In₆AlAs₇ in I4̄m2
functional: r²SCAN
density ρ: 5.329 g/cm3
average distance from each atom to its closest neighbor: 2.607 Å
lattice constant a: 4.276 Å
c-axis length: 42.28 Å
average As-site bond length (4 nearest neighbors): 2.618 Å

HfZr3C2As2 in P3m1
functional: r²SCAN
density ρ: 7.955 g/cm3
average distance from each atom to its closest neighbor: 2.456 Å
lattice constant a: 3.481 Å
c-axis length: 12.46 Å
average Zr-site bond length (3 nearest neighbors): 2.377 Å

Ti₂NiAl₉ in P1̄
functional: PBEsol
density ρ: 3.597 g/cm3
average distance from each atom to its closest neighbor: 2.553 Å
lattice constant a: 5.465 Å
unit-cell parameter b: 5.468 Å
c-axis length: 6.615 Å
mean Ni–neighbor distance (12 nearest neighbors): 2.786 Å

Pt₂Au in I4/mmm
functional: r²SCAN
density ρ: 20.32 g/cm3
average distance from each atom to its closest neighbor: 2.785 Å
lattice constant a: 2.812 Å
c-axis length: 12.13 Å
average Au-site bond length (12 nearest neighbors): 2.850 Å

Sr₃PbO₄ in I4mm
functional: r2SCAN+rVV10
density ρ: 6.562 g/cm3
average distance from each atom to its closest neighbor: 2.366 Å
lattice constant a: 6.202 Å
c-axis length: 7.028 Å
mean Pb–neighbor distance (4 nearest neighbors): 2.311 Å
mean Sr–neighbor distance (4 nearest neighbors): 2.459 Å

LaRh₂Ge₂ in I4/mmm
functional: PBEsol
density ρ: 8.941 g/cm3
average distance from each atom to its closest neighbor: 2.606 Å
lattice constant a: 4.151 Å
c-axis length: 10.56 Å
average Rh-site bond length (4 nearest neighbors): 2.451 Å
experiment: a = 4.184, c = 10.541 Å (CeAl2Ga2 type)

KSrHgAs in F4̄3m
functional: r²SCAN
density ρ: 5.633 g/cm3
average distance from each atom to its closest neighbor: 3.377 Å
lattice constant a: 7.799 Å
average As-site bond length (8 nearest neighbors): 3.377 Å

SrCd₃Ga in I4mm
functional: r²SCAN
density ρ: 6.557 g/cm3
average distance from each atom to its closest neighbor: 2.865 Å
lattice constant a: 4.609 Å
c-axis length: 11.79 Å
mean first-shell distance ⟨R⟩ for the Cd site: 2.828 Å

Rb₂FCl in R3̄m
functional: HSE06
density ρ: 3.192 g/cm3
average distance from each atom to its closest neighbor: 3.014 Å
lattice constant a: 4.331 Å
c-axis length: 21.65 Å
average Rb-site bond length (6 nearest neighbors): 3.091 Å

ilmenite TiNiO3 in R-3
functional: r²SCAN
remark: not the ground state
density ρ: 5.131 g/cm3
average distance from each atom to its closest neighbor: 1.901 Å
lattice constant a: 5.024 Å
c-axis length: 13.73 Å
average Ni-site bond length (6 nearest neighbors): 2.062 Å
experiment: density = 5 g/cm³ (hexagonal, 298 K), a = 5.039, c = 13.811 Å (ilmenite type)

WMn₂Pt in P4/mmm
functional: PBEsol
density ρ: 15.70 g/cm3
average distance from each atom to its closest neighbor: 2.611 Å
lattice constant a: 3.798 Å
c-axis length: 3.584 Å
average W-site bond length (12 nearest neighbors): 2.636 Å

Rb₂K₂AuICl₂ in P2/m
functional: r²SCAN
density ρ: 3.448 g/cm3
average distance from each atom to its closest neighbor: 3.305 Å
lattice constant a: 8.217 Å
unit-cell parameter b: 4.776 Å
c-axis length: 8.334 Å
interaxial angle β in the conventional cell: 108.5 deg

Re2MoS5Se in Cm
functional: r2SCAN+D3(BJ)
density ρ: 7.130 g/cm3
average distance from each atom to its closest neighbor: 2.377 Å
lattice constant a: 17.21 Å
unit-cell parameter b: 3.092 Å
c-axis length: 6.494 Å
interaxial angle β in the conventional cell: 107.5 deg

AgTlSe2 in R-3m
functional: r²SCAN
density ρ: 8.357 g/cm3
average distance from each atom to its closest neighbor: 2.824 Å
lattice constant a: 4.058 Å
c-axis length: 19.66 Å
average Tl-site bond length (6 nearest neighbors): 2.934 Å

Zn (zinc) in R3̄m
functional: PBEsol
density ρ: 7.570 g/cm3
average distance from each atom to its closest neighbor: 2.601 Å
lattice constant a: 2.601 Å
c-axis length: 7.343 Å
average Zn-site bond length (12 nearest neighbors): 2.736 Å
experiment: Zn (phase not stated): density = 7.1 g/cm³ (solid phase)

Ag2In2TeS3 in C2
functional: r²SCAN
density ρ: 5.202 g/cm3
average distance from each atom to its closest neighbor: 2.545 Å
lattice constant a: 13.08 Å
unit-cell parameter b: 5.978 Å
c-axis length: 6.116 Å
interaxial angle β in the conventional cell: 116.7 deg

CdGeN2 in I-42d
functional: r²SCAN
density ρ: 6.778 g/cm3
average distance from each atom to its closest neighbor: 1.964 Å
lattice constant a: 4.920 Å
c-axis length: 8.624 Å
average N-site bond length (4 nearest neighbors): 2.064 Å

MgZn₂Se₃ in P6₃mc
functional: r²SCAN
density ρ: 4.537 g/cm3
average distance from each atom to its closest neighbor: 2.472 Å
lattice constant a: 4.065 Å
c-axis length: 20.05 Å
average Zn-site bond length (4 nearest neighbors): 2.474 Å

Ag₂HgSnSe₃S in Cm
functional: r²SCAN
density ρ: 6.130 g/cm3
average distance from each atom to its closest neighbor: 2.528 Å
lattice constant a: 8.377 Å
unit-cell parameter b: 8.485 Å
c-axis length: 7.409 Å
interaxial angle β in the conventional cell: 124.2 deg

BaPbZr₂O₆ in Imm2
functional: r²SCAN
density ρ: 6.996 g/cm3
lattice constant a: 5.921 Å
unit-cell parameter b: 8.337 Å
c-axis length: 5.991 Å
mean Zr–neighbor distance (6 nearest neighbors): 2.109 Å

cubic Sr2Si in Fm-3m, +0.8% biaxial strain in the (001) plane
functional: r²SCAN
density ρ: 2.999 g/cm3
average distance from each atom to its closest neighbor: 3.319 Å
smallest first-neighbour distance of strontium: 3.319 Å
d_max from Sr to its first coordination shell: 3.319 Å
out-of-plane strain normal to (001): -0.250 %

Y₂CN₂O₂ in P3̄m1
functional: r²SCAN
density ρ: 4.260 g/cm3
average distance from each atom to its closest neighbor: 1.797 Å
lattice constant a: 3.708 Å
c-axis length: 8.180 Å
average Y-site bond length (7 nearest neighbors): 2.381 Å

CdAt2 in P42/nmc
functional: HSE06+D3
density ρ: 6.507 g/cm3
average distance from each atom to its closest neighbor: 2.895 Å
lattice constant a: 4.505 Å
c-axis length: 13.39 Å
average Cd-site bond length (4 nearest neighbors): 2.895 Å

HgZn₅S₄Se₂ in P3m1
functional: r²SCAN
density ρ: 5.215 g/cm3
average distance from each atom to its closest neighbor: 2.364 Å
lattice constant a: 3.927 Å
c-axis length: 19.41 Å
average Hg-site bond length (4 nearest neighbors): 2.549 Å